[vdW-DF-C09] ZnSnPb₅Se₇ (space group R3m, #160), external pressure of 6 GPa: atomic volume = 25 A^3/atom
[WC] SrMgTi2N4 (space group P4mm): harmonic mean of the directional hole effective masses = 0.356 m_e
[r2SCAN] HfTiO4 (space group P-4m2): atomic volume = 10 A^3/atom
[r2SCAN] Ca8Co (space group Fm-3m): cell parameter a = 11.14 Å, mass density = 1.823 g/cm³, mean distance to the closest neighbouring atom = 2.979 Å
[HSE06] AgY₂Mg (space group P4/mmm, #123): calculated VBM–CBM gap = 0.0 eV
[PBEsol] OsMnCsO₆ (space group P312, #149): average DOS within approximately ±0.4 eV of the Fermi level = 0.343 states/eV per atom, near-EF spin polarization = -0.53 %, maximum local spin moment = 2.191 μB
[r2SCAN] calcium silicon nitride (space group I-42d, #122): electron effective mass = 1.33 m_e
[HSE06] Cs2InBr5 (space group P4/mmm): electron effective mass = 0.52 m_e